{"formula": "CaCu5-type YCo₅", "xc": "DFT (PBEsol)", "theoretical band gap [eV]": 0.00}
{"formula": "ordered CrBr₁.₅Cl₁.₅", "case": "ultrathin sheet", "xc": "HSEsol", "largest spin moment on one atom [μB]": 2.986}